Simulation summary

adsorbate-free W(110), S atom (bonded to 4 W of the surface) of reacted SF4 (split into S (on W) and 4 × F (on W)), coverage 0.88 × 10¹⁴ cm⁻²; RPBE ΔSCF on r2SCAN+rVV10 geometries (remark: not checked against measurements; other products may be lower); core-level S 2p3/2 binding-energy shift (relative to S bonded to 4 F in gaseous SF4, after adding the adsorbate-free surface's work function): -10.33 eV
(111)-oriented bixbyite In<sub>2</sub>O<sub>3</sub> with a bare surface, S atom (bonded to H and C, and to In of the surface; donating an H bond to O) of intact adsorbed EtSH, coverage 0.56 × 10¹⁴ cm⁻²; HSE06 ΔSCF on r2SCAN+rVV10 geometries (remark: not checked against measurements; at best metastable, as a reacted form is lower); core-level S 2p3/2 binding-energy shift (relative to S bonded to H and C in gaseous EtSH): -0.18 eV
gaseous ethanethiol (EtSH), S atom (bonded to H and C), isolated gas-phase molecule; CCSD(T) with a fixed core hole on r2SCAN+rVV10 geometries; core-level S 2p3/2 binding-energy shift (relative to S bonded to 2 H in gaseous H2S): -0.94 eV
bare Co(0001), S atom (bonded to 2 C, and to Co of the surface) of intact adsorbed thiophene, coverage 1.19 per nm²; PBEsol ΔSCF on r2SCAN+rVV10 geometries (remark: not checked against measurements; at best metastable, as a reacted form is lower); core-level S 2p3/2 binding-energy shift (relative to S bonded to 2 C in gaseous thiophene, after adding the adsorbate-free surface's work function): -1.27 eV
pristine surface of amorphous HfO<sub>2</sub>, S atom (in SH; bonded to H, and to Hf of the surface; accepting an H bond from O) of reacted H2S (split into SH (on Hf) and H (on O)), coverage 0.84 × 10¹⁴ cm⁻²; HSE06 ΔSCF on r2SCAN+rVV10 geometries (remark: not checked against measurements; one small patch, and a learned potential made the glass; other products may be lower); core-level S 2p3/2 binding-energy shift (relative to S bonded to 2 H in gaseous H2S): -3.27 eV
bare monoclinic-phase ZrO<sub>2</sub> (-111) substrate, S atom (in CH3S; bonded to C, and to 2 Zr of the surface; accepting an H bond from O) of reacted MeSH (split into CH3S (on Zr) and H (on O)), coverage 0.75 × 10¹⁴ cm⁻²; PBEsol ΔSCF on r2SCAN+rVV10 geometries (remark: not checked against measurements; other products may be lower); core-level S 2p3/2 binding-energy shift (relative to S bonded to H and C in gaseous MeSH): -2.69 eV
gaseous tert-butanethiol (tBuSH), S atom (bonded to H and C), isolated gas-phase molecule; all-electron r2SCAN ΔSCF on r2SCAN+rVV10 geometries; core-level S 2p3/2 binding-energy shift (relative to S bonded to 2 H in gaseous H2S): -1.44 eV
clean wurtzite ZnO(10-10), S atom (bonded to H and C, and to Zn of the surface) of intact adsorbed EtSH, coverage 0.75 × 10¹⁴ cm⁻²; r2SCAN ΔSCF on r2SCAN+rVV10 geometries (remark: not checked against measurements; at best metastable, as a reacted form is lower); core-level S 2p3/2 binding-energy shift (relative to S bonded to H and C in gaseous EtSH): 0.39 eV; initial-state part of the S 2p3/2 shift (relative to S bonded to H and C in gaseous EtSH): 1.97 eV; final-state (screening) part of the S 2p3/2 shift (relative to S bonded to H and C in gaseous EtSH): -1.58 eV
Si0.5Ge0.5(100)-(2×1), with one H on each dimer atom, S atom (bonded to Si and Ge of the surface) of adsorbed atomic S, coverage 0.82 per nm²; PBEsol ΔSCF on r2SCAN+rVV10 geometries (remark: not checked against measurements; one random arrangement of the alloy; a bond of the surface opens); core-level S 2p3/2 binding-energy shift (relative to S bonded to 2 H in gaseous H2S): -3.84 eV
bare 4H-SiC(11-20), S atom (in C2H5S; bonded to C, and to Si of the surface) of reacted EtSH (split into C2H5S (on Si) and H (on C)), coverage 0.93 per nm²; PBEsol ΔSCF on r2SCAN+rVV10 geometries (remark: not checked against measurements; other products may be lower); core-level S 2p3/2 binding-energy shift (relative to S bonded to H and C in gaseous EtSH): -2.12 eV
gaseous butanethiol (BuSH), S atom (bonded to H and C), isolated molecule; CCSD(T) with a fixed core hole on r2SCAN+rVV10 geometries; core-level S 2p3/2 binding-energy shift (relative to S bonded to 2 H in gaseous H2S): -1.05 eV
clean (110) surface of InP, S atom (in SH; bonded to H, and to In of the surface) of the adsorbed product of the step H2S → SH* + H* (H2S dissociates at a bond to H), coverage 0.68 × 10¹⁴ cm⁻²; PBEsol ΔSCF on r2SCAN+rVV10 geometries (remark: not checked against measurements; the product may have lower forms); core-level S 2p3/2 binding-energy shift (relative to S bonded to 2 H in gaseous H2S): -4.04 eV